Calculated properties

1. clean (0001)-oriented α-Al2O3 slab, etch step *Al + *OH + HF(g) → *Al-F + H2O(g) (HF turning OH into H2O; once the site has reacted with 1 HF), surface unit cell of 1.37 nm²: r2SCAN+rVV10 (remark: not checked against measurements; a barrierless path may exist; a higher saddle may lie on the way; a lower path may exist; a surface atom is also pulled from its site; the saddle covers only a later part of the step) activation barrier (from the adsorbed state) 1.89 eV, transition-state energy (relative to the separated reactants) 1.16 eV
2. CH2OH(ads) → HCHO(ads) + H(ads) on tetragonal MoSi2(110) (Mo/Si termination): rev-vdW-DF2 (remark: not checked against measurements) reaction energy (each species adsorbed separately) -0.84 eV